When gaseous ZrCl(OiPr)3 is calculated with PBE0-D3(BJ), the dipole moment of the molecule, μ is 4.29 D, the E$_{HOMO}$ is -7.89 eV, the computed HOMO–LUMO gap is 7.52 eV, the E$_{ZPVE}$ is 774.7 kJ mol⁻¹, the standard-state entropy at 298 K is 639 J/(mol K) and the harmonic wavenumber of the strongest infrared band is 1196 cm⁻¹.
When an isolated neutral I–Cs atom pair (most stable electronic state found, plus sign indicates excess positive charge on the Cs side) is calculated with scalar-relativistic r²SCAN, the electric dipole moment μ(r = 0.35 Å) is 0.64 D, the electric dipole moment μ(r = 0.4 Å) is 0.36 D, the electric dipole moment μ(r = 0.45 Å) is 0.39 D, the electric dipole moment μ(r = 0.5 Å) is -0.24 D, the electric dipole moment μ(r = 0.6 Å) is 0.57 D and the electric dipole moment μ(r = 0.7 Å) is -0.11 D.